DFT results

Compound  Space group  Case  Functional  Remark  Result  experiment
tetragonal La₂Mo₂O₇  I4₁/amd  -  PBEsol+DMFT  -  largest lasting moment of a d shell in the paramagnet 1.710 μB; largest instantaneous moment of a d shell 2.162 μB  -
La5Ga4Al  P4/mmm  (101) surface, 10.9 Å film  MACE-MPA-0 (machine-learned potential)  -  surface energy 1.0 J/m²  -
RhPtGe  F-43m  -  LDA  -  density of states within about 0.4 eV of the Fermi level 0.356 states/eV per atom  -
Ti4AuAg  P4/mmm  neutral Ti vacancy (next to 4 Ag and 8 Ti), 24-atom cell  GGA-PBEsol  -  density of states within about 0.4 eV of the Fermi level 0.865 states/eV per atom  -
inverse Heusler CoFe₂Si  -  -  r²SCAN  -  volume 11 Å³ per atom  -
hexagonal Bi₂Ge₃O₉  P6₃/m  Te at the Bi position (Te_Bi), 1/4 substitution  HSE06+D3(BJ)  -  computed widest gap near the Fermi level 4.361 eV; computed gap between filled and empty levels 0.000 eV  -
rhombohedral C₅Hf₂WZr₂  R3m  Ti at the Hf position (Ti_Hf) (site 2 of 2), dopant: Ti, 25%  r²SCAN  -  lattice constant a 3.234 Å; lattice constant c 39.66 Å; mean distance from the doped site to its 6 nearest neighbours 2.235 Å; change in volume per atom -1.837 %  -
CdF2  P42/mnm  (110) surface, 18.1 Å film  r²SCAN  -  ionization potential 8.3 eV  CdF2 (Fm-3m): ionisation energy = 11.7 eV (photoemission threshold, UPS)
(110) tetragonal Co₂Ni₂Pd surface  I4/mmm  d_slab = 5.4 Å  PBEsol+DMFT  -  computed band gap 0.0 eV  -
trigonal S₇TeVW₃  P3m1  neutral Te on the S site (Te_S) (site 2 of 7), 36-atom host supercell, chemical potentials taken from the elemental phases  HSE06+D3(BJ)  doubtful: it includes the strain energy of another functional's geometry  defect formation energy 1.2 eV  -
monoclinic C₃Nb₄TaTi  Cm  -  BLYP  -  density of states within about 0.4 eV of the Fermi level 0.475 states/eV per atom  -
rhombohedral In₃Se₂  R-3m  -  r2SCAN+D4  -  density of states within about 0.2 eV of the Fermi level 0.247 states/eV per atom  -
monoclinic AuPd₈Sn₂  C2/m  -  PET-OMAD-S (machine-learned potential)  -  bulk modulus 163 GPa  -
(101) tetragonal Ta₄TiW₅ surface  P4/mmm  d_slab = 9.4 Å  vdW-DF-cx  -  work function 3.6 eV  -
orthorhombic BrGaS  Pmn2₁  -  r2SCAN+D3(BJ)  -  lattice constant a 3.693 Å; lattice constant b 7.863 Å; lattice constant c 5.277 Å; density 3.937 g/cm³; mean distance to the nearest neighbour 2.285 Å; mean spacing of the layers 7.863 Å  -
cubic Al₃Cr₂  P4₁32  -  GGA-PBEsol  -  lowest optical phonon at the zone centre (negative if imaginary) 149.2 cm⁻¹  -
orthorhombic CuPt  Pmc2₁  -  HSE  -  density of states within about 0.4 eV of the Fermi level 0.439 states/eV per atom  -
(10-11) rhombohedral Co₃Hf₂Sc₂ surface  R-3m  d_slab = 11.2 Å  r2SCAN+rVV10  -  work function 3.3 eV  -
monoclinic GeMg₂O₆Si  C2/m  -  GGA-PBEsol  -  shear modulus (Hill average) 95.56 GPa; Young's modulus (Hill average) 246.3 GPa; Poisson's ratio (Hill average) 0.289; longitudinal speed of sound in a polycrystal 8.273 km/s; transverse speed of sound in a polycrystal 4.509 km/s; elastic Debye temperature 729.0 K  -
BaAg2Sb2  P4/nmm  (110) surface, 9.5 Å film  PBEsol+D3(BJ)  -  work function 4.0 eV  -
orthorhombic GeV₆W  Amm2  -  AM05  -  density of states within about 0.4 eV of the Fermi level 1.043 states/eV per atom  -
monoclinic S₉SeSn₄Ti  Cm  two-dimensional crystal, 2 monolayers  LDA  doubtful: the gap is so narrow that the bands may be crossed or inverted  computed band gap 0.1 eV  -
monoclinic CrMn₄O₈  C2/m  neutral native Mn interstitial (Mnᵢ), 26-atom host supercell, chemical potentials taken from the elemental phases  HSE  not the ground state; doubtful: it includes the strain energy of another functional's geometry  defect formation energy -3.1 eV  -
(100) monoclinic Mg₂Pd₃Zn₄ surface  C2/m  d_slab = 8.3 Å  vdW-DF-cx  -  density of states within about 0.2 eV of the Fermi level 0.326 states/eV per atom  -